Simulation summary

Compound & Symmetry & System & Theory & Remark & Result \\
\hline
V_C near the interface in SiO$_{2}$/4H-SiC model 3, with SiO$_{2}$ on both polar faces & - & interface 2: SiO$_{2}$ on the (000$\bar{1}$) C-polar face of 4H-SiC, site 5.8 Å into the 4H-SiC, 4 Si neighbours & TASK & one site in one model; the same calculation in HSE06 missed its lab check & ε(+2/+1) − E$_{VBM}$, 4H-SiC 1.27 eV; ε(+1/0) − E$_{VBM}$, 4H-SiC 1.36 eV; ε(0/-2) − E$_{VBM}$, 4H-SiC 2.43 eV \\
amorphous In-Ga oxide (In:Ga = 1:1) & - & Ga atom (bonded to 4 O; 2.62 Å from the defect) at interstitial H (charge -1; as a hydroxyl; nearest metals Ga at 2.3 Å, Ga at 2.5 Å, In at 2.6 Å, Ga at 2.6 Å and In at 2.9 Å) & DFT-r2SCAN & not checked against measurements; a learned potential made the glass; metals trap two of the electrons, and in HSE06 such forms are almost never as stable as charge +1; includes a lasting rearrangement of the glass; without the cell's charged background, about 0.2 eV higher per unit of positive charge; with the core hole its sign may differ & initial-state contribution to the Ga 1s binding energy shift from the average over Ga atoms in the defect-free film 0.20 eV; initial-state chemical shift of the Ga 1s XPS binding energy from the same atom's defect-free value 0.20 eV \\
antipolar Pbca phase of ZrO$_{2}$ with Ca and Mo substituted on 6.25% and 6.25% of the cation sites, respectively & - & fully relaxed, single Zr$_{28}$Ca$_{2}$Mo$_{2}$O$_{64}$ SQS & DFT (LDA) & not checked against measurements & relative energy with respect to the ferroelectric Pca2_1 phase -10.5 meV per formula unit \\
gas-phase ion-pair formation e⁻ + BMe2(CH2Ph) → BMe2⁺ + CH2Ph⁻ + e⁻ & - & - & ωB97M-V//ωB97X-D3(BJ) & not checked against measurements & thermochemical threshold at 0 K 8.97 eV \\
the gas-phase ion-pair formation e⁻ + ScH(NEtMe)2 → Sc(NEtMe)2⁺ (rearranged) + H⁻ + e⁻ & - & - & PBE0-D3(BJ)//ωB97X-D3(BJ) & not checked against measurements & thermochemical threshold at 0 K 7.27 eV \\
HCl adsorbed on Si-terminated PtSi(011) (axes b < a < c) precovered with 7.6 Pt per nm² & - & 1.58 nm² cell & rev-vdW-DF2 & this method missed its lab check on clean surfaces; an adsorbed state may be short-lived; the layer has a lower arrangement that the search missed; it binds differently on the clean surface & change in adsorption energy relative to the clean surface (positive = weaker binding) -0.11 eV \\
clean (110) surface of tungsten & - & surface W atom (bonded to H and 10 W, and to C of the adsorbate; level with the adsorbate-free surface's top heavy atom; one of 2 alike) beside intact adsorbed (2,4-dimethylpentadienyl)(ethylcyclopentadienyl)ruthenium, adsorbed at a surface density of 0.88 × 10¹⁴ per cm² & r2SCAN ΔSCF on r2SCAN+rVV10 geometries & its lab check passed, but had no case like this; partly dissociated, with a bond stretched by over 18% & W 4f7/2 BE (vs. E$_{F}$, one-point calibration to experiment) 31.27 eV; W 4f7/2 CLS relative to the substrate component -0.12 eV; initial-state contribution to the W 4f7/2 core-level shift relative to the substrate peak 0.02 eV; screening component of the substrate-referenced tungsten 4f7/2 binding-energy shift -0.14 eV \\
TiN & Fm$\bar{3}$m, No. 225 & ordered alloy with cobalt at a site fraction x = 1/8 on the titanium sublattice, neutral Ti7CoN8 cell of symmetry Fm-3m, in tension along [100], other stresses relaxed & DFT-r2SCAN & - & ε$_{trans}$ (⊥ load, ⊥ [010]) at ε$_{axial}$ = +1% -0.2 %; ε$_{trans}$ (⊥ load, ⊥ [010]) at ε$_{axial}$ = +2.5% -0.5 %; ε$_{trans}$ (⊥ load, ⊥ [010]) at ε$_{axial}$ = +5% -0.9 %; ε$_{trans}$ (⊥ load, ⊥ [010]) at ε$_{axial}$ = +7.5% -1.3 %; ε$_{trans}$ (⊥ load, ⊥ [010]) at ε$_{axial}$ = +10% -1.6 %; ε$_{trans}$ (⊥ load, ⊥ [010]) at ε$_{axial}$ = +12.5% -1.9 % \\
HfC & Fm-3m & Ir migration by the interstitial mechanism & DFT-r2SCAN & - & Bader charge on Ir at the saddle point -0.45 e; magnetic moment of Ir at the transition state 0 μB; defect relaxation volume in the saddle-point configuration 26.6 Å³; shortest Ir-C interatomic distance at the saddle point 1.94 Å; shortest Ir-Hf interatomic distance at the saddle point 2.20 Å \\
α-quartz SiO$_{2}$ & - & C–Zr complex (C$_{O}$–Zr$_{Si}$), charge +1, spin 1/2, about C1 symmetry, nucleus: Zr with 5 O at 1.89 to 2.58 Å and 1 C at 2.13 Å, part of the defect, 2.13 Å from the atom with the most spin & r2SCAN on HSE06 geometries & a lower, rearranged state exists; the isotropic part lacks core polarization; in a test radical the isotropic part was over 25% off the all-electron value & b(⁹¹Zr) (axial hf coupling, A∥ = a + 2b) -4.70 MHz \\
interstitial H near the interface of Al2O3 on cation-terminated In0.5Ga0.5As(001) & - & 4.3 Å into the In0.5Ga0.5As from interface 1, the upper cation-terminated (001) face of In0.5Ga0.5As against Al2O3, bonded to 1 As at charge +1, bonded to 1 Ga at charge -1 & HISS & one site in one model; one charge is only metastable; its depth differs with its charge; the same calculation in HSE06 missed its lab check & trap energy E$_{T}$ − E$_{V}$ for the +1/0 transition, with respect to the In$_{0.5}$Ga$_{0.5}$As valence band 1.26 eV; trap energy E$_{T}$ − E$_{V}$ for the +1/-1 transition, with respect to the In$_{0.5}$Ga$_{0.5}$As valence band 0.92 eV \\
bare m-HfO$_{2}$(001) surface & - & Al atom (bonded to 3 C, and to O of the surface) of intact adsorbed AlMe3, adsorbed at a surface density of 0.95 × 10¹⁴ per cm² & r2SCAN on r2SCAN+rVV10 geometries & the surface is metastable, as it has a lower form; at best metastable, as a reacted form is lower & Q$_{Bader}$ of Al (ground state) 2.33 e; Bader atomic charge q(Al) in the core-hole final state, hole charge counted 2.47 e; screening electrons gained by the adsorbate with the core hole (Bader count, which overstates charge transfer) 0.22 \\
amorphous In-Ga oxide (In:Ga = 2:1) & - & Ga atom (bonded to 5 O; 3.98 Å from the defect) at an O vacancy (charge 0; the missing O was bonded to 3 In and 1 Ga; nearest metals In at 2.0 Å, In at 2.1 Å, In at 2.1 Å, Ga at 2.3 Å and Ga at 4.0 Å) & LAK on r2SCAN geometries & such values missed their lab check; a learned potential made the glass; it may ionize in a larger cell & NQCC C_Q for Ga-71 15.5 MHz \\
the aqueous cleavage of the Ga-P bond of Ga(OH)2(H2O)-PH2 (a cluster model of GaP) by H3PO4 & - & 2 further explicit waters, etchant at 1 mol/L, a path on which the metal first binds the new group & r2SCAN-D4/SMD//B3LYP-D4 & this method missed its lab check; in ωB97M-V/SMD it lies below a neighboring minimum, so is no barrier from that side; includes the metal's uptake of water; the metal may hold too few waters & free energy of the third transition state (Ga-P bond breaking) with respect to the isolated reactants at 25 °C -29.0 kJ/mol \\
Mo2C & Pbcn & dissolved La, rich limits set by the pure elements or spontaneous vacancies, ignoring other compounds & RPBE on r2SCAN geometries & the same calculation in r2SCAN missed its lab check & Mo-rich equilibrium activation enthalpy of diffusion via V_Mo, with its most stable site as the zero of energy 4.30 eV; activation energy for Mo-vacancy-mediated diffusion at equilibrium under C-rich conditions, referenced to the most stable site 4.02 eV \\
Mo at the Σ7 symmetric tilt GB with (321) boundary plane and [$\bar{1}$11] rotation axis in fcc Ir & - & solute swapped for an Ir atom 0.5 Å from the plane of the boundary, one per 0.83 nm² of boundary area & DFT-r2SCAN & this method missed its lab check & E$_{seg}$ relative to a substitutional site in bulk Ir (negative if bound) 0.44 eV \\
substitutional Fe on an Ga site with added H near the amorphous HfO$_{2}$/amorphous InGaZnO$_{4}$ interface & - & depth in a-InGaZnO$_{4}$ = 2.9 Å, relative to interface 1 & DFT-r2SCAN & one site in one model; not checked against measurements & binding energy (positive if bound) relative to interstitial H 5.8 Å into the amorphous InGaZnO$_{4}$, Fermi level at the VBM of amorphous InGaZnO$_{4}$ -0.66 eV; E$_{bind}$ (> 0 if bound) relative to interstitial H 5.8 Å into amorphous InGaZnO$_{4}$, E$_{F}$ at mid-gap (a-InGaZnO$_{4}$) -0.45 eV; E$_{b}$ (positive if bound) vs. interstitial H 5.8 Å into amorphous InGaZnO$_{4}$, E$_{F}$ at the conduction band minimum of amorphous InGaZnO$_{4}$ -0.17 eV \\
W diffusion along the symmetric tilt grain boundary of hcp Ru with boundary plane (10$\bar{1}$3) and tilt axis [1$\bar{2}$10] & - & - & DFT-r2SCAN & this method missed its lab check & total activation energy for diffusion along [1$\bar{2}$10] 3.29 eV; total activation energy for diffusion along [30$\bar{3}$$\bar{2}$] 5.00 eV; activation energy difference relative to bulk diffusion, along the easiest direction -1.98 eV; activation energy of the triple product sδD_gb minus that of bulk diffusion (easiest direction) -2.26 eV \\
ZrB$_{2}$ & P6/mmm, No. 191 & Ta diffusing by the vacancy mechanism, occupying the Zr lattice site, associated with a missing Zr atom & PBEsol on r2SCAN geometries & not checked against measurements; may not be converged with the cell's size & binding energy of the solute–vacancy pair (positive values mean binding) 0.37 eV \\
ordered Ga$_{0.25}$Al$_{0.75}$P & P$\bar{4}$3m, No. 215 & Si interstitial, ordered alloy, at the chemical-potential limit that minimizes the defect formation energy, μ_Si = 0 eV referenced to the element & r2SCAN with HSE06 band edges & a lower state may be missing; the guest may have taken a host atom's site; an unsure finite-size correction; not checked against measurements & ΔE$_{f}$(q = +4) with the Fermi energy at the VBM 0.46 eV \\
bare GaN (11$\bar{2}$0) surface & - & reaction PH3(g) → PH2* + H* (dissociative adsorption; PH2 goes to the Ga atom and H to the N atom) at two bonded surface atoms (bare Ga and bare N), cell area 1.14 nm² & HSE06-D3(BJ)//r2SCAN+rVV10 & its k-points omit Γ, so the gap may be too wide & theoretical electronic gap of the thin slab model with its surface states prior to the reaction step 3.96 eV; pre-reaction HOMO level of the slab relative to E$_{vac}$ -6.66 eV; slab LUMO energy relative to vacuum before the reaction step -2.70 eV; theoretical electronic gap of the thin slab model with its surface states in the TS structure 3.77 eV; theoretical thin-slab band gap including surface states with the products adsorbed 3.27 eV \\
bare Al(111) & - & ordered monolayer of the carboxylic acid C12H22O2 (R-COOH → RCOO* + ½ H2, R = undec-10-enyl), 4.84 molecules per nm², 1 per cell & rev-vdW-DF2 & this kind of calculation missed its lab check; such tilts were far too large & angle between the chain axis and the surface normal 33 ° \\
rutile GeO$_{2}$ & - & Hg-for-Ge substitution, charge +1, spin 1/2, about D2h symmetry, nucleus: O with 2 Ge at 1.87 to 1.94 Å and 1 Hg at 2.00 Å, 2.0 Å from the atom with the most spin, mean of 4 alike & DD-PBE0 on HSE06 geometries & - & isotropic ¹⁷O hyperfine constant A$_{iso}$ -11.6 MHz; electron–nuclear dipolar coupling constant T for ¹⁷O (A∥ = A$_{iso}$ + 2T) -8.59 MHz; ¹⁷O quadrupole coupling constant 11.5 MHz; Voronoi spin population of the atom 0.045 electrons \\
amorphous InGaZnO$_{4}$ quenched at 3 K/ps & - & O atom (bonded to 1 Ga and 2 Zn; to 1 Ga and 3 Zn without the defect; 2.35 Å from the defect) at an O vacancy holding two H (charge 0; as two H on metals; the missing O was bonded to 2 In and 2 Zn; nearest metals In at 2.0 Å, Zn at 2.0 Å, Zn at 2.2 Å, In at 2.7 Å and Ga at 3.3 Å) & LAK on r2SCAN geometries & such values missed their lab check; a learned potential made the glass & electric quadrupole coupling constant C_Q of the O-17 nucleus 5.01 MHz \\